First-principles data

bare (111) surface of cubic bixbyite In2O3, Cl atom (bonded to 2 In of the surface) of reacted BCl3 (split into BCl2 (on O) and Cl (on In)), surface coverage 0.56 nm⁻² | r2SCAN ΔSCF on r2SCAN+rVV10 geometries (remark: not checked against measurements; other products may be lower) | core-level Cl 2p3/2 binding-energy shift (relative to Cl bonded to B in gaseous BCl3) -3.36 eV | initial-state part of the Cl 2p3/2 shift (relative to Cl bonded to B in gaseous BCl3) -1.28 eV | final-state (screening) part of the Cl 2p3/2 shift (relative to Cl bonded to B in gaseous BCl3) -2.08 eV
a 3-atom Nb cluster on bare β-Si3N4(0001), lowest form found, unreacted with the surface | PBEsol (remark: the same calculation in r2SCAN+rVV10 missed its lab check; a much lower form may have been missed; rests on an intact structure that is metastable against reacting with the surface; the surface is metastable, as it has a lower form) | binding energy per atom against isolated adatoms (positive if bound) -0.40 eV
amorphous In-Ga-Zn oxide (In:Ga:Zn = 2:1:1), O atom (bonded to 1 In, 1 Ga and 1 Zn; 2.71 Å from the defect) at an O vacancy (charge +2; the missing O was bonded to 2 Ga and 1 Zn; nearest metals Ga at 1.8 Å, Zn at 1.9 Å, Ga at 2.7 Å, Ga at 2.7 Å and Ga at 3.4 Å) | r²SCAN (remark: such values missed their lab check; a learned potential made the glass) | quadrupole coupling C_Q of ¹⁷O 4.98 MHz | field-gradient asymmetry η 0.14
bare Co(0001), N atom (bonded to N and O, and to Co of the surface) of intact adsorbed N2O, coverage 1.19 per nm² | PBEsol ΔSCF on r2SCAN+rVV10 geometries (remark: not checked against measurements; at best metastable, as a reacted form is lower) | core-level N 1s binding-energy shift (relative to N bonded to N and O in gaseous N2O, after adding the adsorbate-free surface's work function) -7.88 eV